β-Si3N4(0001) with 6.0 surface NH2 and 6.0 surface NH species per square nanometre, reaction N-H* + SiMe3(OMe) → N-SiMe3* + MeOH (first ligand exchange), 1.50 nm² cell / RPBE//r2SCAN+rVV10 (remark: r2SCAN+rVV10 missed its lab check on barriers) / activation barrier (from the adsorbed state) 2.01 eV / transition-state energy (relative to the separated reactants) 2.22 eV / reverse barrier (from the adsorbed products) 1.18 eV / overall barrier (largest rise from any state to a later one, desorption included) 2.22 eV